Cu [Fm-3m], adsorbed atomic H on the (100) surface, unreconstructed, with the step along [011], on the vicinal (9 -1 1) surface with terraces 11.4 Å wide, one H per 7.6 Å of step, with H in the terrace's middle, bonded to 1 Cu of the terrace by PBEsol => vertical distance above the unrelaxed terrace plane 1.50 Å, shortest H-Cu interatomic distance 1.51 Å